Calculated properties

Compound & Symmetry & Case & Method & Remark & Result & measured \\
\hline
Cu$_5$FO$_4$ & P-1 & - & r2SCAN meta-GGA & - & largest atomic magnetic moment 0.64 Bohr magnetons; net magnetization 0.00 T; E(lowest non-FM order) − E(FM) -31 meV per magnetic atom & - \\
C$_3$MnVY$_2$ & C2/m & - & r2SCAN meta-GGA & - & shear modulus of elasticity 93 GPa; Young's modulus (Y) 225 GPa & - \\
AuNbSbTe$_4$ & Cc & - & r²SCAN+rVV10 & - & volumetric mass density 7.45 g/cm3; formation energy ΔE$_{cp}$ relative to the most competing phases 83 meV/atom; atomization energy per atom 3.56 eV per atom; Fermi-level density of states 0.37 per eV per atom & - \\
AuGeNbO$_5$ & P3 & - & r2SCAN meta-GGA & - & volumetric mass density 7.68 g/cm3; formation energy ΔE$_{cp}$ relative to the most competing phases 88 meV/atom; atomization energy per atom 5.36 eV per atom & - \\
HfOs$_2$Si & Fm-3m & - & HSE06 hybrid DFT & - & calculated smallest direct gap 1.12 eV & - \\
Mn$_3$SiZr$_2$ & P6$_3$/mmc & no spin & r2SCAN meta-GGA & - & volumetric mass density 7.31 g/cm3; atomization energy per atom 4.51 eV per atom; Fermi-level density of states 0.929 per eV per atom & - \\
Ga$_2$NSc$_6$ & Fm-3m & - & r2SCAN meta-GGA & the magnetic order is undecided & largest atomic magnetic moment 0.08 Bohr magnetons; net magnetization 0.08 T; magnitude of the spin polarization at the Fermi level 4 %; E(lowest non-FM order) − E(FM) 1 meV per magnetic atom & - \\
MnO$_5$RhSe & P-1 & - & r²SCAN+U+rVV10 & - & atomic volume 13 Å³ per atom & - \\
Fe$_3$Zn & Fm-3m & (111) surface & r2SCAN meta-GGA & - & surface formation energy 2.2 J/m^2 & - \\
Ca$_3$O$_7$V$_2$ & Cmc2$_1$ & - & r²SCAN+U & - & shear modulus of elasticity 59 GPa; Young's modulus (Y) 158 GPa & - \\
CsClO$_4$ (cesium perchlorate) & P4/n & - & HSE06 hybrid DFT & - & calculated smallest direct gap 7.91 eV & - \\
Co3Si & I4/mcm & - & PBEsol+DMFT at 600 K with a fixed double counting, paramagnetic & - & E$_g$ (DMFT, paramagnetic) 0.0 eV; DMFT quasiparticle mass enhancement m*/m$_b$ 1.69; Sommerfeld constant per formula unit calculated within DMFT 24.0 mJ/(mol K²); max. local √⟨m_z²⟩ (DMFT) 1.48 Bohr magnetons; largest persistent on-site moment along one axis in the paramagnetic DMFT solution 0.43 Bohr magnetons & Co3Si (phase not stated): band gap = 0 eV (metallic, no gap) \\
CoMgRh$_2$ & Fm-3m & - & r2SCAN meta-GGA & - & formation enthalpy -0.2 eV per atom & - \\
CCa$_2$ & P4$_2$/mnm & - & r2SCAN meta-GGA & - & volumetric mass density 2.13 g/cm3; formation energy ΔE$_{cp}$ relative to the most competing phases 383 meV/atom; atomization energy per atom 3.70 eV per atom; Fermi-level density of states 0.18 per eV per atom & - \\
AsCuFeO$_5$ & Pnnm & - & a test of r²SCAN's magnetic order (no splitting calculated) & not an altermagnet & average altermagnetic spin splitting (HSE06) 0.000 eV & - \\
CrP$_4$Zn$_3$ & P-1 & - & r²SCAN+rVV10 & - & volumetric mass density 4.62 g/cm3; atomization energy per atom 3.08 eV per atom; Fermi-level density of states 0.207 per eV per atom & - \\
Cl$_6$Cu$_2$Ni & C2/m & - & r²SCAN+U & - & shear modulus of elasticity 16 GPa; Young's modulus (Y) 39 GPa & - \\
Fr$_2$HSb & I4mm & - & r²SCAN+rVV10 & - & net magnetic moment μ 0.0 μ_B/atom & - \\
BaFe$_2$Ge$_2$ & I4/mmm & (001) surface & r2SCAN meta-GGA & - & surface formation energy 0.8 J/m^2 & - \\
C$_4$KMnSb & Immm & - & r2SCAN meta-GGA & - & volumetric mass density 3.42 g/cm3; formation energy ΔE$_{cp}$ relative to the most competing phases 14 meV/atom; atomization energy per atom 5.52 eV per atom; Fermi-level density of states 0.11 per eV per atom & - \\
BaBiCs & P4/nmm & - & r²SCAN+rVV10 & - & formation enthalpy -0.9 eV per atom & - \\
LaNb$_3$O$_{12}$Sr$_3$ & R3 & - & r²SCANh & - & calculated band gap 4.6 eV & - \\
Ga$_3$Te$_2$ & P-3m1 & - & r²SCAN+rVV10 & - & atomic volume 29 Å³ per atom & - \\
O$_3$VZr & R3c & double counting: following, bands: r2scan, kelvin: 600 & r²SCAN+DMFT at 600 K, paramagnetic & - & largest persistent on-site moment along one axis in the paramagnetic DMFT solution 2.87 Bohr magnetons & - \\
Mo$_2$O$_5$ (molybdenum pentoxide) & Pc & - & r²SCAN+U & - & bulk elastic modulus 58 GPa & - \\
ordered Rb$_{0.25}$K$_{0.5}$Li$_{0.25}$Ge$_{0.75}$Si$_{0.25}$ & Pmn2$_1$ & - & r2SCAN meta-GGA & - & formation enthalpy -0.3 eV per atom & - \\
Ni2Sc2O5 & C2 & - & r²SCAN+U & - & volumetric mass density 4.85 g/cm3; formation energy ΔE$_{cp}$ relative to the most competing phases 126 meV/atom & - \\
LiN$_4$Nb$_2$Ta & Pnnm & - & r2SCAN meta-GGA & - & calculated band gap 0.0 eV & - \\
BClK$_4$N$_2$ & Pm & - & r2SCAN meta-GGA & - & formation enthalpy -1.0 eV per atom & - \\
Fe$_6$H$_4$O$_{11}$ & C2 & - & r²SCAN+U+rVV10 & - & atomic volume 9 Å³ per atom & - \\
FeSe (iron selenide) & P2/c & - & r²SCAN+rVV10 & - & volumetric mass density 5.24 g/cm3; atomization energy per atom 4.16 eV per atom; Fermi-level density of states 0.111 per eV per atom & FeSe (P4/nmm): density = 6.7 g/cm³ (300 K), cohesive energy = 707 kJ/mol (heats of formation) \\
CoZnZr$_3$ & Pmc2$_1$ & - & PET-OMat, harmonic, on a structure that the potential relaxed and DFT didn't & - & MLIP-predicted lowest ω$_{opt}$(Γ) (< 0 if imaginary) 65 cm^-1; highest Γ-point phonon frequency without LO-TO splitting (machine-learning potential) 203 cm^-1; lowest vibrational wavenumber among modes that double the unit cell (machine-learned force field, negative when imaginary) -3 cm^-1; maximum phonon frequency (machine-learning potential) 207 cm^-1 & - \\